First-principles data

With r2SCAN, we obtain for Mg2Pd5Ag in Pbam a bare conduction-electron plasma energy Ep of 4.98 eV, a minimum principal-axis bare plasma energy ħω_p,min of 4.91 eV, a −ε′/ε″ (633 nm) of 0.24, a solar-weighted absorptance of an optically thick sample of 36 %, a daylight transmittance of a 10 nm film of 27 % and a width of the hyperbolic frequency range of 0.00 eV.
With r2SCAN+rVV10, we obtain for orthorhombic praseodymium nickel iodide (Pr2Ni2I) in Cmcm a formation energy of -0.73 eV atom⁻¹.
With r2SCAN, we obtain for orthorhombic RbH4Cl in Pmmn a H–H nearest-neighbor distance of 0.75 Å, a distance between the nearest hydrogen and chlorine atoms of 2.84 Å and a distance between the nearest rubidium and hydrogen atoms of 3.09 Å.
Calculations on BaLaCu10 in Pmmm with r2SCAN yield an interband imaginary permittivity ε″ at 3 eV of 9.9 and an interband imaginary permittivity ε″ at 5 eV of 6.6.
With r2SCAN+rVV10, we obtain for tetragonal rubidium thallium calcium chloride (RbTlCaCl4) in I4mm a Rb 4p PDOS per atom integrated over occupied states of 6.0, a DOS-weighted average of E − E_VBM over occupied Rb 4p states of -8.67 eV, a Tl 6s PDOS per atom integrated over occupied states of 2.0, a DOS-weighted average of E − E_VBM over occupied Tl 6s states of -2.79 eV, a Tl 6p PDOS per atom integrated over occupied states of 0.6 and a Cl 3p PDOS per atom integrated over occupied states of 5.7.
Calculations on monoclinic calcium indium nitride (Ca2InN2) in C2/m with r2SCAN (remark: metallic, and in good metals electrons carry most of the heat) yield a ratio of bulk to shear moduli (K/G) of 1.56, a longitudinal elastic wave velocity (vl) of 5.65 km/s, a shear sound velocity of 3.32 km/s, a Debye-averaged speed of sound of 3.68 km/s, a ΘD of 423 K and a κph,min of 1.0 W/(m·K).
Calculations on tetragonal intermetallic Mg2NiPd in P4/mmm with r2SCAN yield a reflectivity for light of wavelength 450 nm of 52 %, a reflectivity for light of wavelength 550 nm of 57 %, a reflectivity for light of wavelength 633 nm of 61 % and a reflectivity for light of wavelength 650 nm of 62 %.
Calculations on monoclinic yttrium niobium nitride (Y5NbN6) in C2/m with r2SCAN yield an Y 4d PDOS per atom integrated over occupied states of 1.5, a centre of gravity of the occupied Y 4d states with respect to the Fermi energy of -3.77 eV, a Nb 4d PDOS per atom integrated over occupied states of 3.1, a centre of gravity of the occupied Nb 4d states with respect to the Fermi energy of -4.14 eV, a N 2p PDOS per atom integrated over occupied states of 4.1 and a centre of gravity of the occupied N 2p states with respect to the Fermi energy of -3.90 eV.